First-principles data

* [Y(C4H5O6)(H2O)6]²⁺(aq), dodecahedral, singlet, ligand bound by 1 alcohol OH and 1 carboxyl O, protonated at alcohol O, carboxyl O and coordinated alcohol O; ligand, in any protonation state: L-tartrate: B3LYP-D4/C-PCM with 12 explicit outer waters mean Y–O_carboxyl distance 2.331 Å, ⟨r(Y–OH_alcohol)⟩ 2.421 Å, Y–water bond distance (avg.) 2.406 Å, number of H-bonds donated by the solute to the outer waters 9, count of accepted hydrogen bonds from outer-sphere water 4